Calculated properties

hybrid DFT (HSE06) run on ZnAl2O4 spinel (space group Fd-3m), Rh-on-Al substitution (Rh_Al), 1-in-8 replacement finished: theoretical largest spacing between adjacent energy levels near the Fermi level = 4.385 eV, theoretical E_LUMO − E_HOMO = 4.385 eV
MS1 run on Li4OsH6 (space group R-3c), Co-on-Os substitution (Co_Os), 1-in-4 replacement finished: energy of substitution = 0.5 eV